Calculated properties

HfZrN2 in P-6m2, neutral missing zirconium atom (v_Zr), 48 atoms per supercell by AM05 → DOS near E_F (about ±0.4 eV) 0.259 states/eV per atom